Simulation summary

| Crystal | Symmetry | Case | Functional | Remark | Result | experiment |
|---|---|---|---|---|---|---|
| Ge1 Te4 Zn2 | P-3m1, trigonal | (10-11) surface | r2SCAN+rVV10 | perhaps lowered by a distortion | surface energy per unit area 0.2 J/m^2 | - |
| Fe1 Ge2 Os1 W2 | P-4m2, tetragonal | (100) surface, no spin | r2SCAN meta-GGA | - | surface energy per unit area 2.8 J/m^2 | - |
| Fe5 O9 Zn1 | P-1, triclinic | - | r2SCAN+U | - | V/N 10 Å^3/atom | - |
| Mn1 O5 Re1 | P21/c, monoclinic | - | r2SCAN meta-GGA | - | calculated band gap 0.5 eV | - |
| ordered In0.5Al0.5P | Pmc21, orthorhombic | - | r2SCAN meta-GGA | - | mass per unit volume 3.68 g/cm3; formation energy with respect to competing phases 11 meV atom⁻¹; cohesive energy per atom 3.74 eV atom⁻¹ | - |
| O12 Sb5 Y3 | I-43m, cubic | - | HSE06 hybrid DFT | - | calculated band gap 4.3 eV | - |
| Au1 Pd2 Tl1 | P4/mmm, tetragonal | - | r2SCAN meta-GGA | - | mass per unit volume 14.73 g/cm3; formation energy with respect to competing phases -18 meV atom⁻¹; cohesive energy per atom 3.66 eV atom⁻¹; DOS at E_F 0.13 per eV per atom | - |
| As1 Sc4 Se3 | I4/mmm, tetragonal | - | r2SCAN+rVV10 | - | bulk elastic modulus 91 GPa | - |
| La4 Mn3 O12 | P21/c, monoclinic | - | HSE06 hybrid DFT | - | calculated E_g (direct) 3.58 eV | - |
| Ag1 Mg2 S4 Sc1 | Cmmm, orthorhombic | - | r2SCAN meta-GGA | - | ΔE_f -1.5 eV atom⁻¹ | - |
| Hf3 N5 Ti3 | C2/m, monoclinic | (101) surface | r2SCAN meta-GGA | - | workfunction 2.6 eV | - |
| Pt3 Zr1 | P63/mmc, hexagonal | - | r2SCAN meta-GGA | - | calculated band gap 0.0 eV | - |
| Na2CrO3 | Cc | (010) surface | r2SCAN meta-GGA | - | surface energy per unit area 1.0 J/m^2 | - |
| Ho1 O1 P1 Zn1 | P4/nmm, tetragonal | - | r2SCAN meta-GGA | - | mass per unit volume 7.17 g/cm3; formation energy with respect to competing phases 34 meV atom⁻¹ | - |
| F2 O3 Ti2 | Cmmm, orthorhombic | - | r2SCAN+rVV10 | - | G-modulus 70 GPa; modulus of elasticity 186 GPa | - |
| Hf4 Mg1 Mo1 N6 | C2/m, monoclinic | - | r2SCAN meta-GGA | - | calculated band gap 0.0 eV | - |
| KUVO6 | P21/c | - | DD-r2SCANH with spin-orbit coupling | - | calculated band gap 4.8 eV | - |
| As1 Cs1 Ge1 Pd2 | P21/m, monoclinic | - | r2SCAN meta-GGA | - | V/N 27 Å^3/atom | - |
| N17 Sc18 Sn4 | R-3m, rhombohedral | - | r2SCAN+rVV10 | - | V/N 13 Å^3/atom | - |
| B1 Mo7 O48 P1 Si15 | P1, triclinic | - | r2SCAN+U | - | ΔE_f -2.6 eV atom⁻¹ | - |
| In1 Mg11 S16 Zn4 | I4/mmm, tetragonal | (100) surface | r2SCAN meta-GGA | - | surface energy per unit area 0.4 J/m^2 | - |
| Ba1 Sn1 Zr6 | Cmcm, orthorhombic | - | r2SCAN meta-GGA | - | G-modulus 25 GPa; modulus of elasticity 63 GPa | - |
| MgNiIr5CdB2 | P2/m | (102) surface, no spin | r2SCAN meta-GGA | - | surface energy per unit area 2.1 J/m^2 | - |
| Al1 As4 Cu1 Si2 | P-42m, tetragonal | - | r2SCAN+rVV10 | - | G-modulus 48 GPa; modulus of elasticity 122 GPa | - |
| Ag1 Te2 Y1 | P-421m, tetragonal | - | r2SCANh | - | ΔE_f -1.2 eV atom⁻¹ | - |
| Nb2Ru3Ge2 | R3m | (11-20) surface | r2SCAN meta-GGA | - | workfunction 4.3 eV | - |
| Ga2 S8 Sr1 Y9 | P2/m, monoclinic | - | DFT (PBEsol) | - | G-modulus 52 GPa; modulus of elasticity 130 GPa | - |
| InGa4Sb5 | R3m | (11-20) surface | r2SCAN+rVV10 | - | IP 4.7 eV | - |
| KNbO2 | P21/m | - | r2SCAN+rVV10 | - | relative area of the {0001} form in the equilibrium morphology 37 % | - |
| C2 Ca1 | R-3m, rhombohedral | - | r2SCAN+rVV10 | - | ΔE_f 0.2 eV atom⁻¹ | C2 Ca1 (α): formation enthalpy -59.413 kJ/mol (298 K) |
| Cu1 Ga7 O28 Ti8 | P1, triclinic | - | HSE06 hybrid DFT | - | largest site-resolved magnetic moment 1.04 μ_B; saturation magnetization 0.04 T | - |
| Mo1 O3 | C2, monoclinic | - | r2SCAN meta-GGA | - | magnetization M 0.0 μB per atom | - |